binary-encounter-Bethe (BEB) theory on G0W0 levels//ωB97X-D3(BJ) run on gaseous TaMe3, name: trimethyltantalum (remark: not checked against measurements; a ground state's spin is unsure; spin-contaminated) finished: electron collisional ionisation rate coefficient in a Maxwellian plasma with kT_e = 2 eV = 2.1e-15 m³/s, electron collisional ionisation rate coefficient in a Maxwellian plasma with kT_e = 3 eV = 9.3e-15 m³/s, electron collisional ionisation rate coefficient in a Maxwellian plasma with kT_e = 5 eV = 3.9e-14 m³/s, electron collisional ionisation rate coefficient in a Maxwellian plasma with kT_e = 10 eV = 1.5e-13 m³/s
binary-encounter-Bethe (BEB) theory on G0W0 levels//ωB97X-D3(BJ) run on gaseous AlCl3(AsH3), name: (arsine)trichloroaluminium (remark: not checked against measurements) finished: electron collisional ionisation rate coefficient in a Maxwellian plasma with kT_e = 2 eV = 3.5e-16 m³/s, electron collisional ionisation rate coefficient in a Maxwellian plasma with kT_e = 3 eV = 3.4e-15 m³/s, electron collisional ionisation rate coefficient in a Maxwellian plasma with kT_e = 5 eV = 2.5e-14 m³/s, electron collisional ionisation rate coefficient in a Maxwellian plasma with kT_e = 10 eV = 1.3e-13 m³/s